First-principles data

a gallium vacancy near the interface of Si₃N₄ with the two polar faces of Al₀.₂₅Ga₀.₇₅N (site 5.8 Å inside Al₀.₂₅Ga₀.₇₅N from interface 1, where the metal face (0001) of Al₀.₂₅Ga₀.₇₅N meets Si₃N₄, with 4 N nearest neighbours) was studied in r2SCAN (remark: one site in one model; a metastable level in HSE06; the defect moves or rebonds away from this site; a broken-symmetry spin state; the same calculation in HSE06 missed its lab check), where its +2/+1 trap level above the Al₀.₂₅Ga₀.₇₅N valence band edge equals 1.38 eV.
Within HISS, O_i at the SiO₂/Al₀.₂₅Ga₀.₇₅N interface for both polarities of Al₀.₂₅Ga₀.₇₅N (0.5 Å into the amorphous SiO2 from interface 2, the N face, (000-1), of Al0.25Ga0.75N against SiO2, bonded to 2 Si at charge 0, bonded to 1 Ga + 1 Si at charge -2) (remark: one site in one model; the defect moves or rebonds away from this site; not converged with the cell's size; an unsure charge correction; its depth differs with its charge; the same calculation in HSE06 missed its lab check) is found to have a 0/-2 trap level above the Al₀.₂₅Ga₀.₇₅N valence band edge of 3.03 eV.